Calculated properties

ZnCu3ThSr2K (#156) by r2SCAN+rVV10 → bulk modulus 22 GPa
Hf3Sn2O8 (hafnium tin oxide) (#7) by DFT (r2SCAN) → bulk modulus 55 GPa
Pb2Ag3Ge3P6 (#217) by DFT (r2SCAN) → bulk modulus 68 GPa
Ba10As6O26 (#147) by DFT (r2SCAN) → bulk modulus 64 GPa
CuGePSe (#29) by DFT (r2SCAN) → bulk modulus 77 GPa
Sc3RuBr4 (scandium ruthenium bromide) (#62) by r2SCAN+rVV10 → bulk modulus 23 GPa
Mo3Au2N2 (molybdenum gold nitride) (#164) by DFT (r2SCAN) → bulk modulus 246 GPa
YZr5N8 (I-4) by DFT (r2SCAN) → bulk modulus 200 GPa
Ti4CaSiN3 (#51) by DFT (r2SCAN) → bulk modulus 104 GPa
TaPt27Au17B6 (P3m1) by DFT (LDA) → bulk modulus 245 GPa
WIr2 (Cmcm) by DFT (r2SCAN) → bulk modulus 370 GPa
Ta2NbCo3Si3 (tantalum niobium cobalt silicide) (#62) by DFT (r2SCAN) → bulk modulus 247 GPa
Ti2GeSi3 (#5) by DFT (r2SCAN) → bulk modulus 141 GPa
CsRbTe3 (cesium rubidium telluride) (#36) by r2SCAN+rVV10 → bulk modulus 14 GPa
PbZnB2O6 (#148) by r2SCAN+rVV10 → bulk modulus 157 GPa
Zr2Sn intermetallic (#194) by DFT (r2SCAN) → bulk modulus 113 GPa